First-principles data

1. InGa<sub>6</sub>P<sub>7</sub> (Imm2), V<sub>Ga</sub><sup>×</sup> defect (site 3 of 3), pure-element reservoirs, 28-atom supercell: PBEsol formation energy 4.23 eV
2. Ga2Al5As4Sb3 (R3m), neutral Sb-on-As antisite (site 1 of 4), 42-atom cell, from the pure elements: HSE06 (remark: doubtful: it includes the strain energy of another functional's geometry) formation energy 0.43 eV